Compound; Case; Theory; Remark; Au 4f7/2 binding energy (referenced to the Fermi level, calibrated to one measured line) [eV]; Binding energy offset of the gold 4f7/2 photoemission peak from the substrate's own peak [eV]; Initial-state contribution to the substrate-referenced gold 4f7/2 binding-energy shift [eV]; ΔBE_final(Au 4f7/2) vs. substrate peak [eV]
bare Au(111); "surface Au atom (bonded to 9 Au, and to Ti of the adsorbate; level with the adsorbate-free surface's top heavy atom; one of 3 alike) beside the adsorbed product of the step TiCl4 → TiCl3* + Cl*, coverage 0.86 per nm²"; r2SCAN ΔSCF on r2SCAN+rVV10 geometries; "its lab check passed, but had no case like this; the real surface's full reconstruction is left out; the product may have lower forms"; 83.78; -0.16; -0.10; -0.06